At the DFT (PBEsol) level, the band of the bend of OH bonded to Si (mixed with the Si-O stretch of OH bonded to Si; motion of the slab's own bonds; 2 modes per cell) at the reacting site after the step O-Mo(NMe2)3* → O-MoH(NMe2)2* + MeN=CH2 (earlier: Mo(NMe2)4 binds at O-H and loses NMe2 as HNMe2) on α-cristobalite SiO2(101) with 4.9 single silanols per nm² (1.6 nm² cell) (remark: not checked against measurements; the product may have lower forms; rough, from few k-points) shows an IR intensity per cell summed over both in-plane directions of 76 km/mol.

According to rev-vdW-DF2, an ordered monolayer of the thiol C12H10S (R-SH → RS* + ½ H2, R = biphenyl-4-yl) on bare Al(111) surface (packing density 4.15 molecules/nm², 2 per supercell) has an average number of bonds to the surface of 2 per molecule and a mean molecule–substrate sulfur–aluminum bond distance of 2.47 Å.

According to HSE06-D3(BJ)//r2SCAN+rVV10 with a ωB97M-V cluster correction, the etch step (*Si)(*SiH)SiH2 + H(g) → (*Si)SiH3 + *SiH• (H• breaking the Si-Si chain bond; once the site has reacted with 1 H2) on H/Si(110) at a coverage of one H on every top-layer Si atom (supercell cross-section 1.25 nm²) (remark: not checked against measurements) has a product energy relative to the separated reactants of -0.98 eV.

According to ωB97X-D3(BJ), the product complex of the gas-phase protolysis Rh(hfac)(CO)2 + H2O2 → Rh(OOH)(CO)2 + Hhfac (singlet; Hhfac: hexafluoroacetylacetone (enol), hfac: hexafluoroacetylacetonate) has a hydrogen–oxygen distance for the bond that the reaction forms of 1.00 Å and a MBO of the H–O bond that forms in the reaction of 0.84.

At the HSE06 hybrid DFT level, interstitial O near the interface of SiO2 on Si3N4 (1.4 Å into the amorphous Si3N4 from interface 2, bonded to 2 Si at charge +2, bonded to 2 Si at charge -2, Fermi level at the VBM of amorphous Si3N4, against O2 molecules) (remark: one site in one model; its depth differs with its charge; not checked against measurements) shows an E_f (q = -1) of 2.15 eV and an E_f (q = -2) of 2.83 eV.

According to RPBE//rev-vdW-DF2, the bond scission CH3CH2I(a) → CH3CHI(a) + H(a) on Ru(0001) with an ethylbenzene adlayer of 1.3 molecules/nm² (1.59 nm² cell, PhEt: ethylbenzene) (remark: further bonds break past the saddle; the top lies below the separated reactants or products) has an intrinsic activation energy of the surface step, from the adsorbed reactant of 1.32 eV.

According to HSE06 (partly with r2SCAN force constants) + T-matrix and Boltzmann transport, the Nb_{Ge} defect in Ge (charge state +1, off-site Nb (interstitial–vacancy-like), free-carrier scattering neglected, defect concentration 1×10²⁰ cm⁻³) (remark: the same calculation in r2SCAN missed its lab check on dopants that give free carriers; rough, as its electronic state depends on the k-points; the force constants are rough) has a κL at 200 K of 45.4 W m⁻¹ K⁻¹, a κL at 400 K of 26.0 W m⁻¹ K⁻¹ and a κL at 600 K of 18.8 W m⁻¹ K⁻¹.

According to r2SCAN on HSE06 geometries, Hg on Mg's site in MgO (space group Fm-3m) (charge +2, spin 1, about Oh symmetry, nucleus: O with 5 Mg at 2.13 to 2.16 Å and 1 Hg at 2.15 Å, 2.15 Å from the atom with the most spin, mean of 6 alike) (remark: in a test radical the isotropic part was over 25% off the all-electron value) has a Fermi contact hyperfine coupling a_iso of ¹⁷O of -24.9 MHz and a ¹⁷O dipolar hyperfine coupling T (A∥ = a_iso + 2T) of -19.5 MHz.

At the DFT (PBEsol) level, Mo3Si (space group Pm-3n) (Cr3Si-type, (001)[010] shear, other stress components relaxed) (remark: the same calculation in r2SCAN missed its lab check; in r2SCAN an instability sets in before the peak) shows a theoretical shear strength at the first true-stress peak of 24.3 GPa.

According to r2SCAN on HSE06 geometries, the Cd_{Si} defect in 4H-SiC (4H polytype, charge 0, spin 1, on the hexagonal site of Si, about Cs symmetry, nucleus: Cd with 4 C at 2.11 to 2.20 Å, part of the defect, 2.18 Å from the atom with the most spin) has a ∫(ρ↑ − ρ↓) dV over the atom's Voronoi cell of 0.149 electrons.

According to r2SCAN meta-GGA, P vacancy point defect near the junction of GaAs(001) and In0.5Ga0.5P lattice-coherent with it in the plane (0.7 Å into In0.5Ga0.5P from interface no. 1, site having 3 Ga and 1 In atoms as bonding partners) (remark: one site in one model; shallow levels aren't counted) has a most stable defect charge state with the Fermi energy at the valence-band maximum of GaAs of 1 e and an equilibrium charge state with EF at the conduction band edge of GaAs of -1 e.

At the ωB97X-D3(BJ) level, the reactant adduct in the vapor-phase protolysis step BBr2NH2 + NH3 → BBr(NH2)2 + HBr (singlet spin state) shows a molar entropy at 298 K and 1 bar referenced to the isolated reactants of -143.7 J/(mol K) and an overall charge on the first reactant's atoms by Hirshfeld (stockholder) partitioning of -0.40 e.